Calculated properties

| Crystal | System | Method | Remark | Equilibrium trap charge state with the Fermi level at E_v of Si0.5Ge0.5 [e] | Lowest-energy charge state with the Fermi level at the Si0.5Ge0.5 CBM [e] |
|---|---|---|---|---|---|
| SiO2 on pseudomorphic Si0.5Ge0.5(001) with the in-plane lattice constant of Si | Si dangling bond (backed by two Si and one Ge, a model of the Pb1 centre) near the interface, d_int = 1.0 Å (in Si0.5Ge0.5, from interface #1) | DFT-r2SCAN | one site in one model; shallow levels aren't counted | 0.00 | -1 |
| Si₂Ge≡Si• centre near the HfO2/SiO2/Si0.5Ge0.5(001) interface, Si0.5Ge0.5 pseudomorphically strained to Si | 0.6 Å into the Si0.5Ge0.5 from interface 4, lower (001) face of Si0.5Ge0.5 against SiO2 | DFT-HSE06 | one site in one model; shallow levels aren't counted | 0.00 | -1 |
| interstitial H near the interface of Si0.5Ge0.5 on Si(001) with the Si0.5Ge0.5 coherently strained | 1.4 Å into Si from interface 1, 2 Si bonds at q = +1, 1 Si bonds at q = -1 | DFT-r2SCAN | one site in one model; shallow levels aren't counted | 1 | -1 |